Simulation summary

[MACE-MPA-0 (machine-learned potential)] Au4Al2Sn3BiSb2 (I-42m, tetragonal): energy of formation = -0.1 eV per atom
[r2SCAN] RhCu2In (P4/mmm): energy of formation = -0.2 eV per atom
[r²SCAN+rVV10] Ga2Al2P3As (P3m1, trigonal): energy of formation = -0.6 eV per atom
[rev-vdW-DF2] In4GaPAs4 (R3m) (remark: doubtful: it includes the strain energy of another functional's geometry): energy of formation = -0.2 eV per atom
[PBEsol] Ba2GaNbO6 (Fm-3m, cubic): energy of formation = -2.8 eV per atom
[HSE06] LiCuP2 (C2/m, monoclinic): energy of formation = -0.3 eV per atom
[PBEsol] KYSe2 (P-3m1, trigonal): energy of formation = -1.7 eV per atom
[LDA] LaAgPdIn (R3m, rhombohedral) (remark: doubtful: it includes the strain energy of another functional's geometry): energy of formation = -0.5 eV per atom
[LDA] W2CuRh (Pmm2, orthorhombic): energy of formation = 0.1 eV per atom
[PBEsol] MnAs2 (Pnnm, orthorhombic): energy of formation = -0.3 eV per atom
[mBEEF] BaAlF6 (Fm-3m, cubic): energy of formation = -3.4 eV per atom
[HSE06] LiAgO2 (Pmna, orthorhombic): energy of formation = -0.7 eV per atom
[rev-vdW-DF2] vanadium digermanide (I4/mmm, tetragonal): energy of formation = -0.1 eV per atom
[LDA] MgCdZnO3 (P-3m1, trigonal) (remark: doubtful: it includes the strain energy of another functional's geometry): energy of formation = -2.0 eV per atom
[HSE06] Mg2PtPd (P4/mmm, tetragonal) (remark: doubtful: it includes the strain energy of another functional's geometry): energy of formation = -0.9 eV per atom
[r2SCAN] Zr2SiGeO8 (I-4m2, tetragonal): energy of formation = -3.1 eV per atom